ThCr2Si2-type SmCo2Si2 by r2SCAN meta-GGA → volume 15.2 Å³/atom
CdSn3Te4 [P4/mmm], (110) surface plane, d_slab = 9.3 Å by HISS → ionization energy 4.56 eV
InGaAlP3 [Cmc21], (110) surface plane, d_slab = 3.9 Å by HISS → electron affinity 3.16 eV
RbCrSe2 [R3m] by HSE06 hybrid DFT → net magnetic moment 0.75 μB/atom